{"compound": "SmCo4B", "space_group": "P6/mmm", "method": "r²SCAN", "resistivity × MFP, worst axis [×10⁻¹⁶ Ω m²]": 19.5, "transport spin polarisation [%]": 36}